DFT results

LaNiGa3 (#107) by SCAN (remark: doubtful: it includes the strain energy of another functional's geometry) => ΔEf -0.71 eV atom⁻¹
ErPdSn (#189) by hybrid DFT (HSE06) => net magnetic moment μ 1.03 μB per atom